Simulation summary

We ran PET-OMat-S (machine-learned potential) on Al2 Mo1 Ti1 (space group P4/mmm, no. 123) and found that its minimum optical phonon frequency ω_min at the Γ point (imaginary modes negative) is 117.9 cm⁻¹.